First-principles data

Crystal  Theory  Remark  Permeation TS energy (gas-phase reference) [eV]  Activation barrier Ea for the physisorbed species to penetrate the sheet [eV]
one molecule of HF on a suspended single-layer h-BN nanosheet with a V6 pore (one hexagon removed) whose 6 edge atoms are each decorated with one H  RPBE-D3(0) on r2SCAN+rVV10 geometries  r2SCAN+rVV10 missed its lab check on the few such cases measured; partly strain, at r2SCAN+rVV10's lattice constant  0.40  0.68